Simulation summary

When a nitrogen–silicon defect pair (N<sub>O</sub>–Si<sub>Hf</sub>) in hafnium(IV) oxide (Pca2<sub>1</sub>, orthorhombic) (charge 0, spin 1/2, on the O site with 3 Hf at a mean 2.10 Å, about C1 symmetry, nucleus: O with 1 Si at 1.73 Å and 2 Hf at 2.19 to 2.46 Å, 2.4 Å from the atom with the most spin) is calculated with r2SCAN on HSE06 geometries (remark: this charge is never the stable one; the electron may be partly the host's own; in a test radical the isotropic part was over 25% off the all-electron value), the isotropic ¹⁷O hyperfine coupling a is -32.8 MHz and the axial ¹⁷O hyperfine coupling b (A∥ = a + 2b) is -13.6 MHz.
We ran r2SCAN on HSE06 geometries on a carbon–strontium defect pair (C<sub>O</sub>–Sr<sub>Zr</sub>) in baddeleyite (zirconium(IV) oxide) (charge -1, spin 1/2, on the O site with 3 Zr at a mean 2.09 Å, about C1 symmetry, nucleus: O with 1 C at 1.44 Å and 3 Zr at 2.22 to 2.25 Å, 1.44 Å from the atom with the most spin) (remark: in a test radical the isotropic part was over 25% off the all-electron value) and found that its isotropic ¹⁷O hyperfine coupling a is -20.6 MHz and its axial ¹⁷O hyperfine coupling b (A∥ = a + 2b) is -11.5 MHz.
When a lithium–titanium defect pair (Li<sub>Ga</sub>–Ti<sub>Ga</sub>) in monoclinic gallium sesquioxide (charge +2, spin 3/2, on the Ga site with 4 O at a mean 1.84 Å and the Ga site with 6 O at a mean 2.00 Å, about Cs symmetry, nucleus: O with 3 Ga at 1.86 to 1.99 Å, 4.9 Å from the atom with the most spin, mean of 2 alike) is calculated with PBEsol on HSE06 geometries (remark: the ground state is unsure), the isotropic ¹⁷O hyperfine coupling a is -9.77 MHz, the axial ¹⁷O hyperfine coupling b (A∥ = a + 2b) is -11.1 MHz, the quadrupole coupling eQVzz/h of ¹⁷O is 2.06 MHz and the net spin on the atom (in its Voronoi cell) is 0.205 electrons.
When a titanium–hydrogen defect pair (Ti<sub>Hf</sub>–H<sub>i</sub>) in hafnium zirconate (Pc, monoclinic) (polar orthorhombic phase, Hf and Zr in alternate (001) planes, charge -3, spin 1, about C1 symmetry, nucleus: O with 2 Zr at 2.12 to 2.19 Å, 1 Ti at 2.18 Å and 1 Hf at 2.19 Å, 2.18 Å from the atom with the most spin) is calculated with r2SCAN on HSE06 geometries (remark: in a test radical the isotropic part was over 25% off the all-electron value), the isotropic ¹⁷O hyperfine coupling a is 0.71 MHz and the axial ¹⁷O hyperfine coupling b (A∥ = a + 2b) is 0.57 MHz.
We ran r2SCAN on HSE06 geometries on a carbon–calcium defect pair (C<sub>Al</sub>–Ca<sub>Al</sub>) in sapphire (aluminum(III) oxide) (charge -3, spin 1/2, about C1 symmetry, nucleus: O with 1 C at 1.46 Å and 3 Al at 1.88 to 2.07 Å, 1.46 Å from the atom with the most spin) (remark: in a test radical the isotropic part was over 25% off the all-electron value) and found that its isotropic ¹⁷O hyperfine coupling a is -26.7 MHz and its axial ¹⁷O hyperfine coupling b (A∥ = a + 2b) is -9.02 MHz.